compound, space group, functional, result
Fe3Co4Ge, P4/mmm, r2SCAN meta-GGA, ρλ along the worst axis 14.0 ×10⁻¹⁶ Ω m²; charge-current spin polarization P_j 89 %
Sc4MgHf, P4/mmm, r2SCAN meta-GGA, ρλ along the worst axis 157 ×10⁻¹⁶ Ω m²
Ca5In2Si2, Cmce, r2SCAN meta-GGA, ρλ along the worst axis 64.2 ×10⁻¹⁶ Ω m²
Ag4 Au4 In1, "I4/mmm, no. 139", r2SCAN meta-GGA, ρλ along the worst axis 11.8 ×10⁻¹⁶ Ω m²
V3CrMn, Cmcm, r2SCAN meta-GGA, ρλ along the worst axis 17.3 ×10⁻¹⁶ Ω m²; charge-current spin polarization P_j -28 %
Ag2 In1 Sc3, "P4/mmm, no. 123", r2SCAN meta-GGA, ρλ along the worst axis 16.2 ×10⁻¹⁶ Ω m²
Au1 Ga4 Ru1 Y2, "Amm2, no. 38", r2SCAN meta-GGA, ρλ along the worst axis 27.3 ×10⁻¹⁶ Ω m²
La8Mg2Al, C2/m, r2SCAN meta-GGA, ρλ along the worst axis 32.0 ×10⁻¹⁶ Ω m²
Ni9 Si2 V1, "P4/mmm, no. 123", r2SCAN meta-GGA, ρλ along the worst axis 63.3 ×10⁻¹⁶ Ω m²; charge-current spin polarization P_j 14 %
Ca2Rh3In, R-3m, r2SCAN meta-GGA, ρλ along the worst axis 16.9 ×10⁻¹⁶ Ω m²
Au1 Pd9 Pt2, "P4/mmm, no. 123", r2SCAN meta-GGA, ρλ along the worst axis 7.87 ×10⁻¹⁶ Ω m²; charge-current spin polarization P_j 7 %
B2 Cu1 Zr2, "Cmmm, no. 65", r2SCAN meta-GGA, ρλ along the worst axis 15.3 ×10⁻¹⁶ Ω m²
Co1 Rh5, "P4/mmm, no. 123", r2SCAN meta-GGA, ρλ along the worst axis 14.7 ×10⁻¹⁶ Ω m²
Ga1 Ru2 Y3, "P4/mmm, no. 123", r2SCAN meta-GGA, ρλ along the worst axis 18.2 ×10⁻¹⁶ Ω m²
Sc6RuPd, I4/mmm, r2SCAN meta-GGA, ρλ along the worst axis 36.5 ×10⁻¹⁶ Ω m²; charge-current spin polarization P_j 3 %
Ir1 Ni5, "C2/m, no. 12", r2SCAN meta-GGA, ρλ along the worst axis 9.50 ×10⁻¹⁶ Ω m²; charge-current spin polarization P_j 46 %
PaCo5P2, Immm, r2SCAN meta-GGA, ρλ along the worst axis 29.3 ×10⁻¹⁶ Ω m²; charge-current spin polarization P_j 20 %
Ni10 Sr1 Y1, "Pmmm, no. 47", r2SCAN meta-GGA, ρλ along the worst axis 14.9 ×10⁻¹⁶ Ω m²; charge-current spin polarization P_j 15 %
O1 Pb2 Zr6, "P4/mnc, no. 128", r2SCAN meta-GGA, ρλ along the worst axis 30.4 ×10⁻¹⁶ Ω m²
Ga4 Hf2 Ta3, "P2_1/c, no. 14", r2SCAN meta-GGA, ρλ along the worst axis 27.7 ×10⁻¹⁶ Ω m²
P1 Pd6 Sn2, "P-62m, no. 189", r2SCAN meta-GGA, ρλ along the worst axis 27.9 ×10⁻¹⁶ Ω m²
Ge2 Mn2 Tm1, "I4/mmm, no. 139", r2SCAN meta-GGA, ρλ along the worst axis 35.7 ×10⁻¹⁶ Ω m²
Co1 Ta1 Ti2, "P4/mmm, no. 123", r2SCAN meta-GGA, ρλ along the worst axis 21.5 ×10⁻¹⁶ Ω m²; charge-current spin polarization P_j -17 %
Au4 Pt1 Zn5, "P4/mmm, no. 123", r2SCAN meta-GGA, ρλ along the worst axis 10.9 ×10⁻¹⁶ Ω m²